Calculated properties

Task: estimate the r2SCAN meta-GGA result for BaLi2AgZn (I4mm).
Answer: DOS within ~0.2 eV of E_F 0.510 states/eV per atom

Task: estimate the r²SCAN+SOC result for BaCdAu2Zn (F222).
Answer: DOS within ~0.2 eV of E_F 0.413 states/eV per atom

Q: What does r2SCAN meta-GGA give for NaHgInBr6 (P312)?
A: The conduction-band effective mass is 0.34 m0.

Q: What does HSE06 hybrid DFT give for HfMo2NbN4 (Pmm2) (remark: doubtful: the average over energy may be far from the value at the Fermi level itself, and can even change the other way)?
A: The DOS within ~0.2 eV of E_F is 0.236 states/eV per atom.